Calculated properties

| Compound | Case | Theory | Remark | Lattice thermal conductivity κL at 300 K for a boundary mean free path of 20 nm [W/(m K)] | Lattice thermal conductivity κL at 300 K for a boundary mean free path of 100 nm [W/(m K)] | Lattice thermal conductivity κL at 300 K for a boundary mean free path of 1000 nm [W/(m K)] |
|---|---|---|---|---|---|---|
| rutile GeO2 | Al_i, defect charge +3, conc. 1E20 cm-3, w/o free-carrier scattering, directional avg. | r2SCAN + T-matrix and Boltzmann transport | this method missed its lab check on dopants that give free carriers; the defect's scattering is probably a little low | 11.0 | 16.8 | 24.1 |